First-principles data

DFT-PBE gives TiAg3 (Pm-3m) a formation energy from the elements of 0.21 eV/atom.
optB86b-vdW predicts that Al3 As1 P2 (Cm) (remark: doubtful: it includes the strain energy of another functional's geometry) has a total energy with respect to the Imm2-ordered phase of 1.904 meV atom⁻¹.
RPBE gives Al1 In2 O6 Sc1 (R3) (+1% [0001] uniaxial strain) (remark: doubtful) a harmonic mean of the directional hole effective masses of 2.328 m_e.
DFT (LDA) gives MgCdS2 (R-3m) a mean atomic volume of 18.3 Å3/atom.